DFT results

| crystal | space group | system | theory | result |
|---|---|---|---|---|
| AsCuGeS | R3m, #160 | temperature: 300 | HSE06 hybrid DFT | phonon thermal conductivity in the direction of highest conductivity at room temperature from HSE06 Boltzmann transport calculations 13.03 W/m-K; isotropic average of κl at room temperature in the absence of isotopic disorder (HSE06 Boltzmann transport calculation) 12.02 W/m-K; τ_4ph⁻¹/τ_tot⁻¹ for heat-carrying phonons at room temperature (HSE06, Boltzmann equation) 14.9 %; Λ50 at room temperature (phonon BTE, HSE06) 156.1 nm; 300 K lattice thermal conductivity (LTC) along a from the Peierls–Boltzmann equation using HSE06 13.03 W/m-K; lattice contribution to the thermal conductivity along b at room temperature (Boltzmann transport, HSE06 hybrid functional) 13.03 W/m-K |
| AgCdGaTe₃ | C222, #21 | temperature: 300 | HSE06 hybrid DFT | phonon thermal conductivity in the direction of highest conductivity at room temperature from HSE06 Boltzmann transport calculations 2.24 W/m-K; isotropic average of κl at room temperature in the absence of isotopic disorder (HSE06 Boltzmann transport calculation) 2.11 W/m-K; τ_4ph⁻¹/τ_tot⁻¹ for heat-carrying phonons at room temperature (HSE06, Boltzmann equation) 19.4 %; Λ50 at room temperature (phonon BTE, HSE06) 98.2 nm; 300 K lattice thermal conductivity (LTC) along a from the Peierls–Boltzmann equation using HSE06 2.24 W/m-K; lattice contribution to the thermal conductivity along b at room temperature (Boltzmann transport, HSE06 hybrid functional) 1.94 W/m-K |
| CuZn2GaTe4 | I-42m | - | HSE06 hybrid DFT | phonon thermal conductivity in the direction of highest conductivity at room temperature from HSE06 Boltzmann transport calculations 10.97 W/m-K |
| CuAu-ordered AlAs₂Ga | P-4m2, #115 | - | HSE06 hybrid DFT | phonon thermal conductivity in the direction of highest conductivity at room temperature from HSE06 Boltzmann transport calculations 44.95 W/m-K |
| Au₂O₃ | Fdd2, #43 | temperature: 300 | HSE06 hybrid DFT | phonon thermal conductivity in the direction of highest conductivity at room temperature from HSE06 Boltzmann transport calculations 61.62 W/m-K; isotropic average of κl at room temperature in the absence of isotopic disorder (HSE06 Boltzmann transport calculation) 44.18 W/m-K; τ_4ph⁻¹/τ_tot⁻¹ for heat-carrying phonons at room temperature (HSE06, Boltzmann equation) 4.4 %; Λ50 at room temperature (phonon BTE, HSE06) 154.8 nm; 300 K lattice thermal conductivity (LTC) along a from the Peierls–Boltzmann equation using HSE06 61.62 W/m-K; lattice contribution to the thermal conductivity along b at room temperature (Boltzmann transport, HSE06 hybrid functional) 47.60 W/m-K |
| Ca4YO(BO3)3 | Cm | - | HSE06 hybrid DFT | phonon thermal conductivity in the direction of highest conductivity at room temperature from HSE06 Boltzmann transport calculations 2.13 W/m-K |
| α-B₃LaO₆ | - | - | HSE06 hybrid DFT | phonon thermal conductivity in the direction of highest conductivity at room temperature from HSE06 Boltzmann transport calculations 9.28 W/m-K |
| N₃PZn₂ | Cmc2₁, #36 | temperature: 300 | HSE06 hybrid DFT | phonon thermal conductivity in the direction of highest conductivity at room temperature from HSE06 Boltzmann transport calculations 32.44 W/m-K; isotropic average of κl at room temperature in the absence of isotopic disorder (HSE06 Boltzmann transport calculation) 30.70 W/m-K; τ_4ph⁻¹/τ_tot⁻¹ for heat-carrying phonons at room temperature (HSE06, Boltzmann equation) 5.0 %; Λ50 at room temperature (phonon BTE, HSE06) 310.3 nm; 300 K lattice thermal conductivity (LTC) along a from the Peierls–Boltzmann equation using HSE06 29.17 W/m-K; lattice contribution to the thermal conductivity along b at room temperature (Boltzmann transport, HSE06 hybrid functional) 26.46 W/m-K |
| wadeite-type O₉Rb₂Si₃Ti | - | temperature: 300 | HSE06 hybrid DFT | phonon thermal conductivity in the direction of highest conductivity at room temperature from HSE06 Boltzmann transport calculations 3.23 W/m-K; isotropic average of κl at room temperature in the absence of isotopic disorder (HSE06 Boltzmann transport calculation) 2.59 W/m-K; τ_4ph⁻¹/τ_tot⁻¹ for heat-carrying phonons at room temperature (HSE06, Boltzmann equation) 13.1 %; Λ50 at room temperature (phonon BTE, HSE06) 4.1 nm; 300 K lattice thermal conductivity (LTC) along a from the Peierls–Boltzmann equation using HSE06 2.24 W/m-K; lattice contribution to the thermal conductivity along b at room temperature (Boltzmann transport, HSE06 hybrid functional) 2.24 W/m-K |
| Ga₂GeMgN₄ | Pmn2₁, #31 | temperature: 300 | HSE06 hybrid DFT | phonon thermal conductivity in the direction of highest conductivity at room temperature from HSE06 Boltzmann transport calculations 97.49 W/m-K; isotropic average of κl at room temperature in the absence of isotopic disorder (HSE06 Boltzmann transport calculation) 102.82 W/m-K; τ_4ph⁻¹/τ_tot⁻¹ for heat-carrying phonons at room temperature (HSE06, Boltzmann equation) 2.5 %; Λ50 at room temperature (phonon BTE, HSE06) 446.4 nm; 300 K lattice thermal conductivity (LTC) along a from the Peierls–Boltzmann equation using HSE06 95.86 W/m-K; lattice contribution to the thermal conductivity along b at room temperature (Boltzmann transport, HSE06 hybrid functional) 93.30 W/m-K |
| O₄SnZr | Cmmm, #65 | - | HSE06 hybrid DFT | phonon thermal conductivity in the direction of highest conductivity at room temperature from HSE06 Boltzmann transport calculations 40.30 W/m-K |
| Ge₂Te₃ | C2/m, #12 | temperature: 300 | HSE06+D3 | phonon thermal conductivity in the direction of highest conductivity at room temperature from HSE06 Boltzmann transport calculations 0.92 W/m-K; isotropic average of κl at room temperature in the absence of isotopic disorder (HSE06 Boltzmann transport calculation) 0.72 W/m-K; τ_4ph⁻¹/τ_tot⁻¹ for heat-carrying phonons at room temperature (HSE06, Boltzmann equation) 15.1 %; Λ50 at room temperature (phonon BTE, HSE06) 6.0 nm; 300 K lattice thermal conductivity (LTC) along a from the Peierls–Boltzmann equation using HSE06 0.63 W/m-K; lattice contribution to the thermal conductivity along b at room temperature (Boltzmann transport, HSE06 hybrid functional) 0.92 W/m-K |
| 1T-HfSe2 | P-3m1 | temperature: 300 | HSE06+D3 | phonon thermal conductivity in the direction of highest conductivity at room temperature from HSE06 Boltzmann transport calculations 12.34 W/m-K; isotropic average of κl at room temperature in the absence of isotopic disorder (HSE06 Boltzmann transport calculation) 9.42 W/m-K; τ_4ph⁻¹/τ_tot⁻¹ for heat-carrying phonons at room temperature (HSE06, Boltzmann equation) 5.3 %; Λ50 at room temperature (phonon BTE, HSE06) 64.9 nm; 300 K lattice thermal conductivity (LTC) along a from the Peierls–Boltzmann equation using HSE06 12.34 W/m-K; lattice contribution to the thermal conductivity along b at room temperature (Boltzmann transport, HSE06 hybrid functional) 12.34 W/m-K |
| Bi₂CaMg₂ | P-3m1, #164 | - | HSE06 hybrid DFT | phonon thermal conductivity in the direction of highest conductivity at room temperature from HSE06 Boltzmann transport calculations 4.59 W/m-K |
| rock-salt MgS | Fm-3m, #225 | temperature: 300 | HSE06 hybrid DFT | phonon thermal conductivity in the direction of highest conductivity at room temperature from HSE06 Boltzmann transport calculations 15.71 W/m-K; isotropic average of κl at room temperature in the absence of isotopic disorder (HSE06 Boltzmann transport calculation) 16.42 W/m-K; τ_4ph⁻¹/τ_tot⁻¹ for heat-carrying phonons at room temperature (HSE06, Boltzmann equation) 20.9 %; Λ50 at room temperature (phonon BTE, HSE06) 17.0 nm; 300 K lattice thermal conductivity (LTC) along a from the Peierls–Boltzmann equation using HSE06 15.71 W/m-K; lattice contribution to the thermal conductivity along b at room temperature (Boltzmann transport, HSE06 hybrid functional) 15.71 W/m-K |
| Ti3SnO8 | P2 | - | HSE06 hybrid DFT | phonon thermal conductivity in the direction of highest conductivity at room temperature from HSE06 Boltzmann transport calculations 9.07 W/m-K |